Q: What does r2SCAN meta-GGA give for intermetallic Ca6Ag2Hg [Immm]?
A: The shear modulus is 13 GPa and the elastic modulus (E) is 33 GPa.

Task: estimate the PBE0 result for BaSrZrSnO6 [F-43m].
Answer: volume 14.0 A^3/atom

Task: estimate the r2SCAN meta-GGA result for the (001) face of Ti3AlN (titanium aluminum nitride) [Cmcm].
Answer: surface energy 2.12 J/m2

Task: estimate the r2SCAN meta-GGA result for Mg2CdS3 (magnesium cadmium sulfide) [Cmc21].
Answer: calculated density 3.02 g/cc, energy above the lowest-energy combination of other phases 15 meV atom⁻¹ and cohesive energy of the solid 3.60 eV/atom

Task: estimate the r2SCAN meta-GGA result for intermetallic CrPt2 [I4/mmm].
Answer: volume 14.5 A^3/atom

Q: What does r2SCAN+rVV10 give for the (100) face of antiperovskite Ca3SnO?
A: The WF is 1.95 eV.

Q: What does r2SCAN meta-GGA give for CsCl-type RuSi [Pm-3m]?
A: The calculated density is 8.67 g/cc, the energy above the lowest-energy combination of other phases is 13 meV atom⁻¹, the cohesive energy of the solid is 6.12 eV/atom and the Fermi-level density of states is 0.12 per eV per atom.
In experiments on RuSi (Pm-3m), the density is 8.5 g/cm³ (β, B2).

Q: What does r2SCAN meta-GGA give for the H(i) defect in Zr6C3O2 [C2/m]?
A: The E_bind (single H interstitial) is 0.47 eV, the volume change on inserting one H atom is -0.5 Å3 and the net spin moment change of the simulation cell after inserting one hydrogen atom is 0.00 Bohr magnetons.

Q: What does r2SCAN meta-GGA give for potassium plumbate [Cmc21]?
A: The calculated density is 4.98 g/cc, the energy above the lowest-energy combination of other phases is 29 meV atom⁻¹ and the cohesive energy of the solid is 3.55 eV/atom.

Q: What does r2SCAN, from the Fermi surface give for intermetallic HfIrZn [Cmcm]?
A: The average Drude plasma frequency is 5.11 eV.

Q: What does r2SCAN meta-GGA give for Zr4HO [I41md]?
A: The shear modulus is 58 GPa and the elastic modulus (E) is 150 GPa.

Task: estimate the RPBE result for the (110) face of intermetallic PdPb2 [I4/mcm].
Answer: RPBE adsorption energy of H 0.07 eV, E_ads of CO (RPBE) -0.49 eV and relative adsorption energy Ead(H) − Ead(CO) at the RPBE level 0.56 eV